With r²SCAN+SOC, we obtain for a neutral vacancy on the W sublattice (VW) (site 2 of 2) in tetragonal Ta-W-Ir compound TaW4Ir5 (P4/mmm, tetragonal) (40-atom supercell, referenced to the pure elements) a formation energy of 2.95 eV.

With DFT-r2SCAN, we obtain for a thin film exposing the (110) face of Sc4Ru3Si (scandium ruthenium silicide) (around 9 Å in thickness, indices relative to the ordered structure's axes, outermost Ru exchanged for Ni) a DOS near E_F (about ±0.2 eV) of 0.589 states/eV per atom.

Calculations on the (1 0 0) surface of tetragonal Hf-Nb-Au compound HfNbAu (P4/nmm, tetragonal) (film 6.8 angstroms in thickness) with DFT-HSE06 yield a DOS near E_F (about ±0.2 eV) of 0.579 states/eV per atom.

With DFT-HSE06, we obtain for P substituting for N (4-fold site) in LaZrTaN3 (P21/m) (1 in 12) an energy of substitution of 2.26 eV.

Calculations on triclinic ZnTiO3 (zinc metatitanate) (P-1, triclinic) with DFT-HSE06 yield a length of lattice vector a of 5.483 angstrom, a lattice constant b of 5.484 angstrom, a c of 5.783 angstrom, a volumetric mass density of 3.749 g cm⁻³, an average nearest-neighbor distance of 1.840 angstrom and a minimum distance between any two atoms of 1.750 angstrom. In experiments on ZnTiO3 (R-3), the density is 5.12 g/cm³ (298 K).

Calculations on orthorhombic Sr-Zn-Al compound SrZn2Al5 (Immm, orthorhombic) with r²SCAN+SOC yield a DOS near E_F (about ±0.2 eV) of 0.227 states/eV per atom.

Calculations on cubic ordered Li2Te0.75S0.25 (Pm-3m, cubic) with DFT-r2SCAN yield a theoretical E_gap of 2.83 eV.

With TM, we obtain for Fe3Pd4Ni (C2/m) a DOS near E_F (about ±0.4 eV) of 0.801 states/eV per atom, a DOS spin polarization near E_F of -60.87 % and a maximum spin magnetic moment on a single atom of 3.213 μB.

With r²SCAN+D3(BJ)-ATM, we obtain for orthorhombic ordered Zr2.5Ti0.5GaC (Amm2, orthorhombic) a theoretical E_gap of 0.00 eV.

With DFT-r2SCAN, we obtain for a neutral Ag antisite on the Ga site (AgGa) (site 1 of 2) in tetragonal NaAgGa2S4 (sodium silver gallium sulfide) (I-4, tetragonal) (32-atom supercell, referenced to the pure elements) a formation energy of 3.93 eV.

With DFT-r2SCAN, we obtain for CdSn2As2 (R-3m) a length of lattice vector a of 4.063 angstrom, a c of 25.90 angstrom, a volumetric mass density of 6.724 g cm⁻³, an average nearest-neighbor distance of 2.791 angstrom and a minimum distance between any two atoms of 2.760 angstrom.

With DFT-PBEsol, we obtain for the (0 0 1) surface of monoclinic Mn-Ni-Zn compound Mn2Ni4Zn3 (C2/m, monoclinic) (film 14.7 angstroms in thickness) a net magnetization of 0.81 μB per atom.

Calculations on a neutral vacancy on the Se sublattice (v(Se)) (site 3 of 4) in monoclinic VMoS2Se2 (Pm, monoclinic) (cell size N_atoms = 24) with HSE06+D3(BJ) yield a DOS near E_F (about ±0.4 eV) of 0.063 states/eV per atom, a DOS spin polarization near E_F of -48.28 %, a total spin moment per cell of 2 μB and a maximum spin magnetic moment on a single atom of 0.714 μB.

Calculations on monoclinic ordered Al0.5Ga0.5SbO4 (Cm, monoclinic) with optB88-vdW yield a V/N of 12.9 Å3/atom.

With vdW-DF2, we obtain for monoclinic InSe (indium monoselenide) (Cm, monoclinic) a V/N of 33.8 Å3/atom.

Calculations on the (1 0 0) surface of monoclinic ordered Rb0.5K0.5BiO2 (C2, monoclinic) (film 13.1 angstroms in thickness) with HISS+SOC yield an electron affinity χ of 2.55 eV.